Computed values

Within r2SCAN+U, MgMn$_{2}$(PO$_{4}$)$_{2}$ (P2$_{1}$/c) is found to have a bulk modulus of 89 GPa.